Calculated properties

Ca2ScAg3 (space group P4/mmm); WC; energy of formation: -0.30 eV/atom
trigonal Ga3P2N (space group P3m1); HISS+SOC; calculated smallest direct gap: 0.291 eV
triclinic PN2F5 (space group P1), at a pressure of 3 GPa; HSE06+D3(BJ); lowest optical phonon at the zone centre (negative if imaginary): 44.34 cm⁻¹
trigonal B3N2P (space group P3m1); DFT-PBEsol (remark: without LO-TO splitting); top optical phonon: 1050 cm-1
MgHgGe2As4 (space group I-4); DFT-PBEsol; volume: 24.8 Å³/atom
trigonal PtZrS2Te2 (space group P3m1); rev-vdW-DF2; lowest optical phonon at the zone centre (negative if imaginary): 24.61 cm⁻¹
rhombohedral SnCdMg2S4 (space group R3m); DFT (LDA); energy of formation: -1.00 eV/atom
Mg3GeO (space group Pm-3m); vdW-DF2; volume: 15.7 Å³/atom
Mg2SnGeAs2P2 (space group C2); PET-MAD-S 1.6 (machine-learned potential); shear modulus (Hill average): 27.22 GPa; Young's modulus (Hill average): 70.58 GPa; highest zone-centre vibration of the computed cell: 351.9 cm⁻¹; energy of mixing from Mg2SnGeP4 and Mg2SnGeAs4 in the I-4 structure: 3.106 meV/atom; Poisson's ratio (Hill average): 0.297; longitudinal speed of sound in a polycrystal: 5.002 km/s
orthorhombic Li2GeSe2Te (space group Imm2), +1.5% isotropic strain within the (001) plane; SevenNet-0 (machine-learned potential); energy relative to the unstrained cell: 1.041 meV/atom; mean in-plane stress, positive in tension: 0.417 GPa
cubic PtSe2 (space group Fd-3m); DFT-HSE06; calculated band gap: 1.30 eV; vs experimental value: PtSe2 (1T, P-3m1): band gap = 0.62 eV (film, bilayer, scanning tunneling spectroscopy)
tetragonal GaZn2Rh (space group P4/mmm); r2SCAN-L; density of states within about 0.2 eV of the Fermi level: 0.389 states/eV per atom; mean Fermi velocity: 7.827 10⁵ m/s